Computed values

* hydroxylated (001) surface of monoclinic ZrO2 with 7.5 bridging OH groups per nm², N atom (in C9H17N2Zr; bonded to 2 C and Zr, and to Zr of the surface) of the adsorbed product of the step O-H* + ZrCp(NMe2)3 → O-Zr(C5H5)(NMe2)2* + HNMe2, coverage 0.93 × 10¹⁴ cm⁻²: r2SCAN on r2SCAN+rVV10 geometries (remark: the product may have lower forms) initial-state Bader charge of N (no core hole) -1.28 e, Q_Bader of N (final state, incl. core-hole charge) -1.21 e, change in adsorbate Bader electron population from the ground state to the core-hole state (overestimates electron transfer) 0.22